Within PET-OMat-S (machine-learned potential), NdMnO3 in Pm-3m (remark: not the ground state) is found to have an ω_max(Γ) of the simulation cell of 667.8 cm-1.
TiPtSi in F4̄3m, cubic was studied in PBE, where its enthalpy of formation equals -0.95 eV per atom.